Q: What does HSE give for the Ga_Sn–H_i complex in rutile tin dioxide (charge +1, spin 1/2, about C1 symmetry, nucleus: Sn with 6 O at 2.03 to 2.22 Å, 4.9 Å from the atom with the most spin) (remark: the isotropic part lacks core polarization)?
A: The isotropic ¹¹⁹Sn hyperfine coupling a is 12.8 MHz and the axial ¹¹⁹Sn hyperfine coupling b (A∥ = a + 2b) is -0.65 MHz.